Q: What does HSE06 hybrid DFT give for Hf4Pt3Au [No. 6]?
A: The near-Fermi-level density of states (DOS, window half-width ≈ 0.4 eV) is 0.470 states/eV per atom.

Q: What does r²SCAN+rVV10 give for CoNi2Cu5 [R3m]?
A: The near-Fermi-level density of states (DOS, window half-width ≈ 0.2 eV) is 0.568 states/eV per atom, the degree of spin polarisation around E_F is -43.40 % and the largest single-site spin moment (m_max) is 1.986 μ_B.

Q: What does MGGAC give for Al4B2N2AsP3 [No. 1] (remark: doubtful)?
A: The electron effective mass m* is 0.33 m0.

Q: What does MACE-MPA-0+D3(BJ) (machine-learned potential) give for ordered In0.2Al0.8As0.8Sb0.2 [No. 8]?
A: The V/N is 25 Å³/atom.